DFT results

- FeVO4 (P-421m): PBE+U density ρ 4.58 g/cm^3 [experimental value: FeVO4 (phase not stated): density = 3.65 g/cm³ (crystalline phase)]
- HfTiN2 (I41/amd): r²SCAN density ρ 9.91 g/cm^3, energy relative to competing phases 39 meV/atom, cohesive energy per atom 7.05 eV/atom, density of states at the Fermi level 0.38 per eV per atom
- D03 YMg₃ (#225): GGA-PBE modulus of rigidity 26 GPa, E 64 GPa
- L12 Fe3Ni (Pm-3m): r²SCAN density ρ 8.06 g/cm^3, energy relative to competing phases 83 meV/atom, cohesive energy per atom 4.64 eV/atom, density of states at the Fermi level 0.97 per eV per atom